DFT results

compound, theory, average volume per atom [Å^3/atom]
L12 Cu3Pt, BLYP, 13.6